DFT results

monoclinic HoCrN₃ (C2/c) was studied in DFT (PBE), where its atomic volume equals 13.3 Å³/atom.
tetragonal ordered BeTe₀.₅Se₀.₅ (I4̄2d) was studied in r2SCAN+rVV10, where its density equals 4.75 g/cc, its energy relative to the most stable decomposition products equals 27 meV atom⁻¹ and its crystal binding energy relative to isolated atoms equals 3.92 eV/atom.
tetragonal Li₃OsAl₂ (P4/nmm) was studied in r2SCAN meta-GGA, where its density equals 4.39 g/cc, its energy relative to the most stable decomposition products equals 51 meV atom⁻¹, its crystal binding energy relative to isolated atoms equals 3.60 eV/atom and its density of states at the Fermi level equals 0.30 per eV per atom.
Within r2SCAN meta-GGA, Mn2CoAs (I41/amd) is found to have a net magnetization of 0.31 Bohr magnetons per atom.
Within r2SCANh, rhombohedral KRuO₃ (R3̄) is found to have a net magnetization of 0.00 Bohr magnetons per atom.
Within r2SCAN meta-GGA, tetragonal YMg₂Rh₃ (P4/mmm) is found to have a formation energy from the elements of -0.60 eV/atom.
Within r2SCAN+rVV10, Sb2O2S (Cc) is found to have a formation energy from the elements of -0.94 eV/atom.
Li2NbO3 (C2/m) was studied in r2SCAN+D4, where its calculated band gap equals 0.75 eV.
YCo2B2 (Fddd) was studied in r2SCAN meta-GGA, where its formation energy from the elements equals -0.47 eV/atom.
Within r2SCAN meta-GGA, Dy2SiTe (I41/amd) is found to have a formation energy from the elements of -1.24 eV/atom.
hexagonal RbFe₂Cl₆ (P6̄m2) was studied in r2SCAN+U, where its atomic volume equals 28.6 Å³/atom.
Within r2SCAN meta-GGA, sulvanite Cu₃NbSe₄ (P4̄3m) is found to have a net magnetization of 0.00 Bohr magnetons per atom.
Li2BaZnSbAs (C2/m) was studied in DFT (PBE), where its calculated band gap equals 0.35 eV.
monoclinic Na₅Au₄O₈F (C2/m) was studied in r2SCAN meta-GGA, where its density equals 7.35 g/cc, its energy relative to the most stable decomposition products equals 8 meV atom⁻¹ and its crystal binding energy relative to isolated atoms equals 3.49 eV/atom.
Within r2SCAN meta-GGA, monoclinic HfTa₂O₆F₂ (Cm) is found to have an ion-clamped dielectric constant (r²SCAN) of 4.13.
Within r2SCAN meta-GGA, hexagonal MgCo₂NiB₂ (P6₂22) is found to have a shear modulus of 78 GPa and a Young's modulus (Y) of 209 GPa.
N2S7O5 (P1) was studied in r2SCAN+D4, where its formation energy from the elements equals -0.27 eV/atom.
Within r2SCAN meta-GGA, orthorhombic TiNiBe (Cmcm) is found to have a calculated band gap of 0.00 eV.
Within r2SCAN+U+rVV10, monoclinic MnWI₅ (C2/m) is found to have a density of 5.44 g/cc and an energy relative to the most stable decomposition products of 55 meV atom⁻¹.
hexagonal K₂BaSrAs₂ (P6̄m2) (start: r²SCAN) was studied in G0W0 from r2SCAN, where its minimum direct G0W0 band gap (r2SCAN starting point) equals 1.51 eV and its E_g,dir − E_g (G0W0 on r2SCAN) equals 0.00 eV.
tetragonal Ba₂Mn₃P₂O₂ (I4/mmm) was studied in r2SCAN+rVV10, where its formation energy from the elements equals -1.70 eV/atom.
Within r2SCAN meta-GGA, orthorhombic ScCoSb (Pnma) is found to have a formation energy from the elements of -0.65 eV/atom.
orthorhombic Co₂VO₄(AsO₄) (Amm2) was studied in r2SCAN+U, where its calculated band gap equals 1.75 eV.
monoclinic BaTlAsP₆ (P2₁/m) was studied in r2SCAN meta-GGA, where its net magnetization equals 0.00 Bohr magnetons per atom.